Within DFT-r2SCAN, a neutral vacant manganese site (site 2 of 2) in lanthanum manganese selenide LaMn4Se8 [No. 166] (26-atom cell, μi = μi(pure element)) (remark: doubtful) is found to have a defect formation enthalpy ΔHf of 3.89 eV.

intermetallic Sr3Pd8Au [No. 12] was studied in r²SCAN+SOC, where its electronic DOS in a window of about ±0.4 eV centered on the Fermi energy equals 0.596 states/eV per atom.

Within vdW-DF-cx, a vanadium atom occupying a silicon lattice site in tantalum disilicide [No. 151] (on 1 of 18 sublattice sites) is found to have an electronic DOS in a window of about ±0.4 eV centered on the Fermi energy of 0.352 states/eV per atom.

Within PET-OMAD-S (machine-learned potential), the (110) surface of Zr5MoRh4 [P4/mmm] (9.3 Å film) is found to have a surface energy of 1.69 J/m^2.

Neutral interstitial zinc in ordered Mg0.5Zn1.5LaAl2 [No. 115] (30-atom supercell) was studied in optPBE-vdW, where its electronic DOS in a window of about ±0.4 eV centered on the Fermi energy equals 0.325 states/eV per atom.

Within DFT-r2SCAN, a neutral vacant magnesium site (site 2 of 2) in magnesium cadmium mercury selenide Mg2Cd4HgSe7 [No. 160] (42-atom supercell) is found to have a mean outward relaxation of the nearest neighbours around the defect of 0.027 angstrom and a maximum atomic displacement in the host lattice of 0.085 angstrom.

Within r²SCAN+SOC, the scandium hafnium sulfide Sc2HfS4 [No. 65] is found to have an electronic DOS in a window of about ±0.4 eV centered on the Fermi energy of 0.421 states/eV per atom.

LaNiSiN [No. 129] was studied in DFT-r2SCAN, where its a-axis lattice constant equals 3.827 angstrom and its unit-cell parameter c equals 8.325 angstrom.

Within PBEsol+DMFT, the magnesium cobalt germanide MgCoGe [No. 129] is found to have a largest persistent d-electron local moment in the paramagnet of 0.162 μB and a max. instantaneous d moment of 1.371 μB.

A silver atom occupying a magnesium lattice site (14-fold site) in intermetallic Mg4Zn3 [No. 191] (on 1 of 24 sublattice sites) was studied in HSE03, where its electronic DOS in a window of about ±0.4 eV centered on the Fermi energy equals 0.287 states/eV per atom.

Within DFT-PBEsol, the hafnium gallium phosphide Hf6GaP2 [No. 189] is found to have a single-crystal elastic constant C33 of 219.3 GPa, a single-crystal elastic constant C44 of 97.83 GPa, a Hill-averaged Poisson ratio of 0.264, a longitudinal sound velocity vl (polycrystalline) of 4.622 km/s, a transverse wave speed cT in a polycrystalline solid of 2.617 km/s and a Debye temperature derived from elastic moduli of 330.3 K.

A nickel atom occupying a niobium lattice site in intermetallic NbAu2 [No. 191] (on 1 of 9 sublattice sites) was studied in MACE-MPA-0 (machine-learned potential), where its ΔE_sub equals 1.67 eV.